We ran LAK on r2SCAN geometries on an O atom (bonded to 2 In, 1 Ga and 1 Zn; 3.44 Å from the defect) at an O vacancy (charge 0; the missing O was bonded to 2 In and 1 Ga; nearest metals Ga at 1.7 Å, In at 1.9 Å, In at 2.7 Å, In at 3.5 Å and In at 3.6 Å) in glassy InGaZnO4 (remark: such values missed their lab check; a learned potential made the glass) and found that its quadrupole coupling C_Q of ¹⁷O is 2.14 MHz.

When an O atom (of a hydroxyl; neighbours Ga at 1.87 Å (which has 4 O), In at 2.17 Å (6 O); H at 1.016 Å; 1.02 Å from the defect) at interstitial H (charge +1; as a hydroxyl; nearest metals Ga at 2.3 Å, In at 2.5 Å, Ga at 2.7 Å, Ga at 2.8 Å and In at 3.1 Å) in amorphous In-Ga oxide (In:Ga = 1:2) is calculated with HSE06 on r2SCAN geometries (remark: such values missed their lab check; a learned potential made the glass), the quadrupole coupling C_Q of ¹⁷O is 4.26 MHz and the field-gradient asymmetry η is 0.66.

When an O atom (bonded to 3 Ga; 2.75 Å from the defect) at an O vacancy (charge 0; the missing O was bonded to 1 In and 2 Ga; nearest metals In at 1.4 Å, Ga at 2.0 Å, Ga at 2.5 Å, Zn at 3.5 Å and Ga at 3.5 Å) in amorphous In-Ga-Zn-O (In:Ga:Zn = 2:3:1) is calculated with r2SCAN (remark: such values missed their lab check; a learned potential made the glass), the quadrupole coupling C_Q of ¹⁷O is 5.28 MHz and the field-gradient asymmetry η is 0.36.

When an O atom (bonded to 3 In; 3.66 Å from the defect) at an O vacancy holding one H (charge +1; as H on metal; the missing O was bonded to 4 In and 1 Zn; nearest metals Zn at 1.9 Å, In at 2.4 Å, In at 2.6 Å, In at 2.8 Å and In at 2.8 Å) in amorphous InZnO_x (In/Zn = 5/1) is calculated with r2SCAN (remark: such values missed their lab check; a learned potential made the glass), the quadrupole coupling C_Q of ¹⁷O is 5.66 MHz and the field-gradient asymmetry η is 0.55.

When an O atom (bonded to 1 In and 3 Zn at 1.98 to 2.12 Å) in amorphous In-Ga-Zn-O (In:Ga:Zn = 2:1:1) (defect-free, quenched sample 6) is calculated with r2SCAN with semicore states (remark: such values missed their lab check; a learned potential made the glass), the quadrupole coupling C_Q of ¹⁷O is -1.84 MHz.

We ran r2SCAN on an O atom (bonded to 2 Ga and 1 Zn; 2.52 Å from the defect) at interstitial H (charge -1; as H on metal; nearest metals Ga at 1.6 Å, Zn at 2.1 Å, Ga at 2.7 Å, Ga at 3.1 Å and Ga at 3.2 Å) in amorphous In-Ga-Zn-O (In:Ga:Zn = 1:2:1) (remark: such values missed their lab check; a learned potential made the glass; usually not the lowest form at this charge; includes a lasting rearrangement of the glass) and found that its quadrupole coupling C_Q of ¹⁷O is 5.10 MHz and its field-gradient asymmetry η is 0.46.

When an O atom (bonded to 3 In at 2.11 to 2.17 Å) in amorphous InGaO_x (In/Ga = 3/1) (defect-free, quenched sample 4) is calculated with LAK on r2SCAN geometries (remark: such values missed their lab check; a learned potential made the glass), the quadrupole coupling C_Q of ¹⁷O is 3.52 MHz.

We ran LAK on r2SCAN geometries on an O atom (bonded to 3 Ga at 1.82 to 1.98 Å) in amorphous Ga-Zn oxide (Ga:Zn = 5:1) (defect-free, quenched sample 1) (remark: such values missed their lab check; a learned potential made the glass) and found that its quadrupole coupling C_Q of ¹⁷O is 4.54 MHz.

We ran LAK on r2SCAN geometries on an O atom (bonded to 1 Ga and 3 Zn at 1.87 to 2.47 Å) in amorphous GaZnO_x (Ga/Zn = 1/2) (defect-free, quenched sample 2) (remark: such values missed their lab check; a learned potential made the glass) and found that its quadrupole coupling C_Q of ¹⁷O is -3.40 MHz.

We ran r2SCAN on an O atom (bonded to 2 In and 1 Zn at 1.87 to 2.14 Å) in amorphous In-Ga-Zn-O (In:Ga:Zn = 4:2:3) (defect-free, quenched sample 3) (remark: such values missed their lab check; a learned potential made the glass) and found that its quadrupole coupling C_Q of ¹⁷O is 5.54 MHz and its field-gradient asymmetry η is 0.31.

When an O atom (bonded to 3 Ga; 2.59 Å from the defect) at an O vacancy (charge 0; the missing O was bonded to 3 Ga; nearest metals Ga at 1.5 Å, Ga at 1.6 Å, Ga at 2.3 Å, In at 3.1 Å and Ga at 3.4 Å) in amorphous InGaO_x (In/Ga = 1/5) is calculated with HSE06 on r2SCAN geometries (remark: such values missed their lab check; a learned potential made the glass), the quadrupole coupling C_Q of ¹⁷O is 6.73 MHz.

When an O atom (bonded to 1 In and 3 Zn; 3.26 Å from the defect) at an O vacancy (charge +2; the missing O was bonded to 2 In and 2 Zn; nearest metals Zn at 2.0 Å, Zn at 2.4 Å, In at 2.4 Å, In at 2.7 Å and Zn at 3.0 Å) in amorphous In-Ga-Zn-O (In:Ga:Zn = 5:1:6) is calculated with r2SCAN (remark: such values missed their lab check; a learned potential made the glass), the quadrupole coupling C_Q of ¹⁷O is -2.76 MHz and the field-gradient asymmetry η is 0.06.